Calculated properties

Crystal, Symmetry, Case, Theory, Remark, Orientationally averaged effective hole mass (harmonic average) [m₀]
Cu2GaAlO4, P-3m1, +1% uniaxial strain along [0001], GGA-PBEsol, doubtful, 3.464